Compound, Space group, Method, Bare conduction-electron plasma energy Ep [eV], Lowest plasmon excitation energy [eV], Solar energy absorption of an opaque layer [%], VLT (10 nm film) [%], "Mean ε2 over 800–2500 nm (interband only, no Drude term)"
cubic MnRhIrGa, #216, DFT-r2SCAN, 4.25, 19.91, 47, 22, 25